First-principles data

When orthorhombic Ti6Co2NiPd3 intermetallic (Cmmm, No. 65) is calculated with optB86b-vdW (remark: doubtful: it includes the strain energy of another functional's geometry), the excess enthalpy over a mechanical mixture of P4/mmm Ti2CoPd and P4/mmm Ti2NiPd is 1.293 meV per atom.